Within HSE06, FeCu$_{12}$In$_{3}$ (P4/mmm) is found to have a magnetization M of 0.18 μB per atom.